Computed values

When Rb2SrCdAs2 in P-4m2 is calculated with HSE, the calculated min. direct gap is 1.141 eV.

We ran HSE on Rh2O3(II)-type ferric oxide (-1.5% biaxial strain in the (100) plane) and found that its magnetic moment is 2.00 μB/atom. In experiments on unstrained Fe2O3 (γ, spinel, Fd-3m), the saturation moment per atom is 0.46 μB.

When Ta3NbFe4Co4Ga4 in P-43m (+3% biaxial strain in the (111) plane, other dimensions held) is calculated with r²SCAN, the magnetic moment is 0.27 μB/atom.

We ran LDA (VWN) on Co1 Ir1 Mn1 Pb1 in No. 216 (on the lattice of MnIrCoGe) and found that its density of states N(E) averaged over approximately E_F ± 0.2 eV is 0.497 states/eV per atom, its mean carrier speed at the Fermi energy is 3.818 10⁵ m/s, its spin polarisation of the electronic states near the Fermi level is -5.94 % and its largest single-site spin moment (m_max) is 3.233 μB.